[DFT-HSE06] Cu3Au-type PtCu3, lithium at the copper position, 1/24 substitution: ΔE_sub = -0.54 eV
[DFT-HSE06] Ti6Al2O (Fm-3m), neutral O vacancy, 36-atom cell, from the pure elements (remark: doubtful: it includes the strain energy of another functional's geometry): formation energy = 6.08 eV
[EAM (force field)] FeW3 (Fm-3m, No. 225): modulus of rigidity (Hill average) = 125.6 GPa, Hill-averaged Young's modulus = 323.4 GPa, elastic constant C11 = 394.7 GPa, elastic constant C12 = 182.6 GPa, elastic constant C44 = 140.7 GPa, ν (Hill average) = 0.287
[HISS] AgAsO3 (R-3, No. 148), (10-11)-oriented surface, 12.4 Å thick: conduction band minimum below the vacuum level = 4.71 eV
[rVV10] ZrTi3Te12 (Cm, No. 8): DOS within ~0.4 eV of E_F = 0.399 states/eV per atom, excess enthalpy over a mechanical mixture of P21/m ZrTe3 and P21/m TiTe3 = 5.674 meV/atom
[DFT-HSE06] Mg4Au3Ga (P4/mmm, No. 123), (110)-oriented surface, 6.9 Å thick (remark: doubtful: it includes the strain energy of another functional's geometry): E_surf = 0.81 J m-2
[BLYP+U+SOC] DyAu2Al2 (P4/nmm, No. 129): net magnetization = 1.01 μ_B/atom
[DFT-r2SCAN] InGa5Te3Se3, atomically thin sheet: unit-cell edge length a = 3.979 Å, lattice constant b = 23.48 Å, thickness d from the bottommost to the topmost atom = 5.493 Å